Computed values

crystal	method	remark	static dielectric constant
non-crystalline La16.6Hf13Si6.5O63.9	r2SCAN	a learned potential made the glass	19.1